Computed values

According to r²SCAN on r²SCAN+rVV10 geometries, a free-standing (111) slab of polar orthorhombic (Pca21) Hf₀.₅Zr₀.₅O₂ with 6 cation layers (P along c, Hf/Zr alternating planes, 1×2, +P face capped with 2 OH⁻ and −P face with 2 H⁺, 2×La_Hf and 1×V_O per 91 Å² cell, dopants in the topmost cation layer at the OH⁻-capped +P face) (remark: not checked against measurements; includes a lasting rearrangement of the host) has a solution energy (taking up hexagonal La2O3 and giving off monoclinic HfO2) of -1.522 eV per La.
At the r²SCAN on r²SCAN+rVV10 geometries level, a free-standing (100) slab of polar orthorhombic (Pca21) HfO₂ with 6 cation layers (spontaneous polarization along c, 1×2 cell, bare surfaces, co-doped with 1 La (on Hf) and 1 F (on O) per 51 Å², dopants in the outermost cation plane) (remark: not checked against measurements; the doped film is only metastable) shows a solution energy (taking up hexagonal La2O3 and HF and giving off monoclinic HfO2 and H2O) of -2.641 eV per La and a change on doping in the vacuum-level step (face near the dopants minus far face) of -1.02 eV.